| crystal | case | functional | remark | result |
|---|---|---|---|---|
| α-quartz O2Si | B_Si–F_O center, charge -1, spin 1/2, about C1 symmetry | PBEsol on HSE06 geometries | this charge is never the stable one | net spin on all the B atoms 0.01 electrons; net spin on all the F atoms 0.11 electrons; net spin on all the O atoms 0.26 electrons; net spin on all the Si atoms 0.62 electrons |
| c-BN | N_i, charge +1, spin 1, about D2d symmetry | hybrid DFT (HSE06) | - | net spin on all the B atoms 0.19 electrons; net spin on all the N atoms 1.81 electrons |
| β-N4Si3 | B_Si–B_Si center, charge -1, spin 1/2, about Cs symmetry | r2SCAN on HSE06 geometries | - | net spin on all the B atoms -0.03 electrons; net spin on all the N atoms 1.02 electrons; net spin on all the Si atoms 0.00 electrons |